Simulation summary

Formula; Case; Functional; Remark; Result
a free-standing (001) film of 6 cation layers cut from monoclinic (P21/c) HfO2; with 1 × (O added as a peroxide) on each face per 26 Å² cell; r²SCAN+rVV10; not checked against measurements; "change from the bulk in the spacing between cation layers 1 and 2 (counted from the surface, mean of both faces) 0.8 %; change from the bulk in the spacing between cation layers 2 and 3 (counted from the surface, mean of both faces) 0.8 %; change from the bulk in the spacing between cation layers 3 and 4 (counted from the surface, mean of both faces) 0.7 %"
a free-standing (111) film of 5 cation layers cut from polar orthorhombic (Pca21) Hf0.5Zr0.5O2; polar axis c, Hf and Zr in alternate planes, 1×2 cell, with 1 × (F⁻ added on the positive face and O replaced by F on the negative face) per 91 Å² cell; r²SCAN+rVV10; not checked against measurements; "change from the bulk in the spacing between cation layers 1 and 2 (counted from the polarization's positive face) 0.2 %; change from the bulk in the spacing between cation layers 2 and 3 (counted from the polarization's positive face) 0.1 %; change from the bulk in the spacing between cation layers 3 and 4 (counted from the polarization's positive face) 0.2 %; change from the bulk in the spacing between cation layers 4 and 5 (counted from the polarization's positive face) -0.2 %"